crystal, symmetry, case, functional, remark, result
HfSnO4, "P4/mmm, No. 123", -, DFT (PBEsol), -, heat of formation -2.55 eV per atom
Ba3SrMo4O16, "P1, No. 1", "biaxially strained by +1.5% in the (010) plane, cell otherwise fixed", DFT (PBEsol), doubtful, average electron effective mass 2.32 m0
KAg3Se2, "C2/m, No. 12", "biaxially strained by +2.4% in the (010) plane, cell otherwise fixed", DFT (PBEsol), -, total energy per atom referenced to zero strain 5.889 meV atom⁻¹; mean in-plane stress (negative in compression) 1.616 GPa
Ag3Zn3Ga2, Amm2, -, MACE-MPA-0 (machine-learned potential), -, Hill-averaged shear modulus GH 14.92 GPa; Hill-averaged Young's modulus 41.71 GPa; ν_VRH 0.398; polycrystalline longitudinal sound velocity 3.272 km/s; polycrystalline shear wave velocity 1.345 km/s; ΘD (elastic) 177.7 K